DFT results

- lead carbonate (R32): HSE06 with spin-orbit coupling E_g^dir − E_g (HSE06+SOC) 0.57 eV, valley splitting energy at the top of the valence band with the HSE06 hybrid functional 0.000 meV, relative weight of the Rashba component in the HSE06 conduction-band-edge spin texture 15 %
- PaSn4 (I4/m): r²SCAN net magnetization 0.00 μ_B/atom
- GaAl4As5 (R3m): HSE theoretical direct band gap 2.07 eV
- O15Ti2V8 (C2/c): r²SCAN density 4.91 g/cc, formation energy ΔE_cp relative to the most competing phases -6 meV/atom, cohesive energy 6.37 eV/atom
- Nb3O8V3 (P2_1/m): r²SCANh theoretical direct band gap 1.54 eV, density 6.00 g/cc, formation energy ΔE_cp relative to the most competing phases 44 meV/atom
- N3Sc2Ti (C2/m), double counting: following, bands: r2scan, kelvin: 600, wavelength: 633: r²SCAN+DMFT at 600 K with no U on the anions, paramagnetic, from the conductivity under 0.5 eV DMFT plasma energy from the partial conductivity sum rule with a cutoff of 0.5 eV 4.94 eV
- CuAu-type InMg(1 0 1): r²SCAN+rVV10 surface energy 0.65 J m⁻²
- CuMoO7W (C2): r²SCAN largest atomic magnetic moment 0.62 μB, net magnetization 0.00 T, energy gain of the FM state over the most stable alternative spin configuration -24 meV per magnetic atom
- AgMnSe2 (R3m): r²SCAN elastic shear modulus 12 GPa, modulus of elasticity 33 GPa
- GaGe2SbTe6 (R3): r²SCAN+rVV10 density 5.92 g/cc, cohesive energy 3.03 eV/atom
- Sb4Te5(0001) (P-3m1): r²SCAN+rVV10 surface energy 0.20 J m⁻²
- LiAlC (F-43m), carriers: electrons: a model fitted to full electron-phonon transport (PBEsol, on bands fitted to HSE06's) (S²σ)_max for electrons 59 μW/(cm K²)
- Rb2Te2 (P-62m): r²SCAN+rVV10 elastic shear modulus 7 GPa, modulus of elasticity 17 GPa
- MgAl2SiP4 (Cm): r²SCAN formation energy -0.63 eV/atom
- C3N2Si4Zn (I-4m2): r²SCAN formation energy -0.51 eV/atom
- scheelite-type sodium bismuth tungstate (I-4): r²SCAN+rVV10 density 7.75 g/cc, formation energy ΔE_cp relative to the most competing phases -13 meV/atom, cohesive energy 5.80 eV/atom
- Hf2K3NaO6 (C2/m), temperature: 300: Boltzmann equation in PET-MAD, on a structure that the potential relaxed and DFT didn't directionally averaged lattice contribution to the thermal conductivity at 300 K (MLFF + BTE) 4.84 W m⁻¹ K⁻¹, MLIP-BTE lattice thermal conductivity κ_L in the best-conducting direction at 300 K 5.63 W m⁻¹ K⁻¹, lattice thermal conductivity along the least conductive direction at 300 K (BTE, machine-learned potential) 4.03 W m⁻¹ K⁻¹, lattice thermal conductivity anisotropy ratio κ_max/κ_min at 300 K (BTE, machine-learned potential) 1.40, Tr(κ_L)/3 of the isotope-pure crystal at 300 K from the phonon Boltzmann equation with an ML interatomic potential 4.86 W m⁻¹ K⁻¹, avg. phonon linewidth/frequency (300 K, BTE, ML potential) 2.03 %
- FMgO2Y (R3m): r²SCAN elastic shear modulus 64 GPa, modulus of elasticity 165 GPa
- Na2LiCl2 (P-3m1): r²SCAN+rVV10 elastic shear modulus 9 GPa, modulus of elasticity 24 GPa
- O13Pb4Sb2Sn2 (C222_1): r²SCAN elastic shear modulus 74 GPa, modulus of elasticity 190 GPa
- tricalcium tungstate (Pc), temperature: 300: Boltzmann equation in the hybrid HSE06 average κ_L at 300 K (HSE06, BTE) 2.28 W m⁻¹ K⁻¹, HSE06-BTE phonon thermal conductivity at 300 K, minimised over all directions 2.08 W m⁻¹ K⁻¹, anisotropy factor κ_lat(max)/κ_lat(min) at T = 300 K from the BTE with the HSE06 hybrid functional 1.23, phonon ⟨Γ/ω⟩ at 300 K (HSE06, BTE) 3.66 %, κ_C/(κ_P + κ_C) at 300 K (phonon BTE, HSE06) 30.39 %
- samarium nitride (P6_3mc): r²SCAN, of the electrons alone, at long wavelengths linear birefringence 0.136, index of refraction 2.602
- Sr4TlPb3 (Im-3m): r²SCAN density 7.08 g/cc, formation energy ΔE_cp relative to the most competing phases 64 meV/atom, cohesive energy 2.84 eV/atom, electronic density of states at the Fermi level N(E_F) 0.62 per eV per atom
- NiSbTi(1 1 0) (F-43m): r²SCAN+rVV10 surface energy 1.35 J m⁻²